According to transition-state theory on HSE06-D3(BJ)//r2SCAN+rVV10 (no better than guessing on published processes), the initial uptake of SiHCl3 with no inhibitor on bare Si(100), with buckled dimers (p(2×2)) versus amorphous Si3N4 with 4.3 NH2 and 4.3 NH per nm² (precursor at 10 Pa) (remark: r2SCAN+rVV10 missed its lab check on sticking probabilities; first steps on ideal surfaces, not a film's selectivity; one patch of a glass that a learned potential made; the slab has a lower form; this approach missed its lab check on selectivity) has a log10 of the uptake rate on bare Si over that on Si3N4 (400 °C) of -0.3, a log10 of the uptake rate on bare Si over that on Si3N4 (500 °C) of -0.2 and a log10 of the uptake rate on bare Si over that on Si3N4 (600 °C) of -0.2.